Simulation summary

[r²SCAN] Cs3Ag3P2 (P6_3/mmc): magnetization M = 0.0 Bohr magnetons per atom
[r²SCAN] MnNi2Be2 (P4/mmm) (remark: the magnetic order is undecided): magnetization M = 0.0 Bohr magnetons per atom
[r²SCAN] SrMnAsH (P4/nmm): magnetization M = 0.0 Bohr magnetons per atom
[HSE06] Li3AlP2 (P42/mcm): magnetization M = 0.0 Bohr magnetons per atom